Formula; Space group; System; Method; Remark; Magnetic moment [μB per atom]
PdNi2; P-3m1; (10-10) surface, d_slab = 4.5 Å; DFT-HSE06; -; 0.79
TaRuO4; I4_1md; -; DFT-HSE06; -; 0.17
Pu2O2ICl; P4mm; -; sX-LDA; -; 1.67
Mn4CoTe6; R-3; -; DFT-r2SCAN; -; 1.73
FeRh3Al2; P4/mmm; (1 0 1) surface, d_slab = 8.4 Å; N12; -; 0.69
IrIn2O6; P4_2/mnm; (0 0 1) surface, d_slab = 14.7 Å; DFT-PBEsol; -; 0.03
Fe2Al; I4/mmm; -; DFT-r2SCAN; -; 1.64
TaMnFeSn; F-43m; (1 1 0) surface, d_slab = 6.4 Å; r²SCAN+rVV10; -; 1.26
U2SbAsSe2; P2_1/m; (0 1 0) surface, d_slab = 6.0 Å; DFT-r2SCAN; -; 0.78
NbCr; Pm-3m; (1 1 0) surface, d_slab = 4.3 Å; rVV10; -; 0.69
Ni5Co3Cu3; Cm; -; DFT-PBEsol; -; 0.70
CuAsF5; C2/c; -; HSE06+D3; not the ground state; 0.14
CrRuIrGa; F-43m; (1 1 0) surface, d_slab = 8.4 Å; DFT (LDA); not the ground state; 0.45
RbCrCl3; C2/c; -; vdW-DF2; not the ground state; 0.80
ScFeSi; -; (100)-oriented film, film thickness ~10 Å, plane indexed on the ordered lattice, Ni replacing the outermost Fe atoms; SOGGA; -; 0.08
MnFe2CoNi2; P4mm; (1 1 0) surface, d_slab = 6.9 Å; DFT-r2SCAN; -; 2.14